Ti<sub>5</sub>C<sub>4</sub>N (Immm, no. 71) by r²SCAN -> states at the Fermi level 0.18 per eV per atom
LuThPd<sub>2</sub> (Amm2, no. 38) by r²SCAN -> states at the Fermi level 0.76 per eV per atom
NbNi6Sb (Pmm2) by r²SCAN -> states at the Fermi level 0.68 per eV per atom
Y<sub>5</sub>CN<sub>4</sub> (R-3m, no. 166) by r²SCAN -> states at the Fermi level 0.16 per eV per atom
Tl5U2Br12 (C2/m) by r²SCAN+U -> states at the Fermi level 0.37 per eV per atom
SrY<sub>4</sub>S<sub>6</sub> (Cmcm, no. 63) by r²SCAN -> states at the Fermi level 0.29 per eV per atom
Mn<sub>3</sub>Rh (I4/mmm, no. 139) by r²SCAN -> states at the Fermi level 0.43 per eV per atom
MgZrCu (P-62m, no. 189) by r²SCAN -> states at the Fermi level 0.78 per eV per atom
Mg<sub>3</sub>Ni<sub>2</sub>Ag (P4/mmm, no. 123) by r²SCAN -> states at the Fermi level 0.32 per eV per atom
ScMgZn11 (C2/m) by r²SCAN -> states at the Fermi level 0.20 per eV per atom
Ta<sub>2</sub>VC<sub>2</sub> (R-3m, no. 166) by r²SCAN -> states at the Fermi level 0.32 per eV per atom
Sm<sub>3</sub>NpN<sub>4</sub> (P2/c, no. 13) by r²SCAN -> states at the Fermi level 0.28 per eV per atom
MnGaGe (P4/nmm, no. 129) by r²SCAN -> states at the Fermi level 0.43 per eV per atom
Co<sub>5</sub>PdPt<sub>6</sub> (Cmmm, no. 65) by r²SCAN -> states at the Fermi level 0.54 per eV per atom
MgPtAs (F-43m) by r²SCAN -> states at the Fermi level 0.42 per eV per atom
V<sub>3</sub>RhIr<sub>2</sub> (P4/mmm, no. 123) by r²SCAN -> states at the Fermi level 0.86 per eV per atom
MgFe<sub>6</sub>Ge<sub>4</sub> (R-3m, no. 166) by r²SCAN -> states at the Fermi level 0.35 per eV per atom
Sc<sub>4</sub>Ni<sub>2</sub>RuIn (R-3m, no. 166) by r²SCAN -> states at the Fermi level 0.45 per eV per atom
Sr<sub>2</sub>ZnSbO<sub>6</sub> (R-3, no. 148) by r²SCAN -> states at the Fermi level 0.50 per eV per atom
Y<sub>4</sub>W<sub>2</sub>Si<sub>3</sub>C<sub>3</sub> (C2/c, no. 15) by r²SCAN -> states at the Fermi level 0.37 per eV per atom
SrAu4Al4 (I4/m) by r²SCAN -> states at the Fermi level 0.19 per eV per atom
Lu2Co3Si5 (C2/c) by r²SCAN -> states at the Fermi level 0.35 per eV per atom
Sr<sub>4</sub>Ni<sub>3</sub>Bi<sub>8</sub> (P-4m2, no. 115) by r²SCAN+rVV10 -> states at the Fermi level 0.60 per eV per atom
CaNpP<sub>2</sub> (R-3m, no. 166) by r²SCAN -> states at the Fermi level 0.30 per eV per atom